First-principles data

* MnNiCo2 (P4mm): PET-OMat-S (machine-learned potential) bulk modulus 148 GPa
* Nd2Li3Ag (R-3m), +1% [0001] uniaxial strain: PBEsol mean transverse strain -0.324 %
* zinc-blende SiGe: LDA volume 20.8 Å³/atom
* rock-salt sodium chloride (Fm-3m), in the unit cell of AgCl: PBE0@PBE calculated band gap 7.40 eV [experiment: unstrained NaCl (Fm-3m): band gap 8.7 eV (single crystal, direct)]
* HfMoN2 (P-6m2): PET-MAD-S 1.6 (machine-learned potential) formation energy -1.07 eV/atom
* rutile SnO2 (P42/mnm): revPBE (remark: without LO-TO splitting) highest zone-center phonon 676 cm-1 [experiment: highest zone-centre phonon 777 cm⁻¹ (rutile, single crystal, B2g mode)]
* MgSn3 (Cmmm): PBE (remark: doubtful: the k-mesh, or the interpolation on it, may be too coarse) density of states within about 0.2 eV of the Fermi level 0.491 states/eV per atom, mean Fermi velocity 9.252 10⁵ m/s
* LaCd3 (Fm-3m), at 3 GPa: PBEsol volume 23.1 Å³/atom
* CsAgO (I4/mmm), at 6 GPa: PBEsol calculated band gap 1.14 eV
* Ba2SnPbO6 (P4/mmm), at a pressure of 8 GPa: r2SCAN change in volume -5.074 %
* MgAu2Al (P6_3/mmc), -2% [0001] uniaxial strain: EAM (force field) volume 19.1 Å³/atom
* Hf3NbO8 (Pmm2), -1.5% uniaxial strain along [001]: PBE energy relative to the unstrained cell 2.244 meV/atom, uniaxial stress, positive in tension -3.953 GPa